LiFeHfTiO₆ (R3, rhombohedral) was studied in PBEsol+SOC (remark: doubtful: it includes the strain energy of another functional's geometry), where its energy of mixing from LiFeTi2O6 and LiFeHf2O6 in the R3 structure equals -0.935 meV/atom.